Calculated properties

* MgFeSb in P4/nmm, tetragonal: r2SCAN Fermi-level density of states g(EF) in the presence of SOC 0.09 per eV per atom
* ZrTaPt4 in C2/m, monoclinic: r2SCAN C11 365 GPa, C12 169 GPa, C13 163 GPa, C22 287 GPa, C23 211 GPa, C33 305 GPa
* Rb2Cu2ZrTe4 in C222, orthorhombic: r2SCAN+rVV10 Te 5s electron count per atom (filled states) 1.8, occupied Te 5s band center relative to the valence band maximum -10.84 eV, Te 5p electron count per atom (filled states) 4.7, occupied Te 5p band center relative to the valence band maximum -2.41 eV
* Y2Cu2Ga in Cmmm, orthorhombic: r2SCAN bulk modulus K 78 GPa